Calculated properties

Task: estimate the AK13 result for Al1 Au1 Cd2 S4 (space group No. 121).
Answer: average high-frequency dielectric constant 5.154 and orientationally averaged refractive index in the long-wavelength limit 2.270

Task: estimate the r2SCAN result for As1 Ba2 O7 Sb1 (space group No. 74).
Answer: average high-frequency dielectric constant 4.194 and orientationally averaged refractive index in the long-wavelength limit 2.048

Task: estimate the PBEsol result for Al2 In1 P2 Sb1 (space group No. 8) (remark: doubtful).
Answer: average high-frequency dielectric constant 10.71, orientation-averaged phonon thermal conductivity at 300 K 18.59 W m-1 K-1, lattice thermal conductivity (κ_xx + κ_yy + κ_zz)/3 at 300 K with one isotope per element 18.70 W m-1 K-1 and orientationally averaged refractive index in the long-wavelength limit 3.273

Q: What does PBEsol give for Rb2NaAgTiSe4 (space group C222)?
A: The average high-frequency dielectric constant is 4.711 and the orientationally averaged refractive index in the long-wavelength limit is 2.171.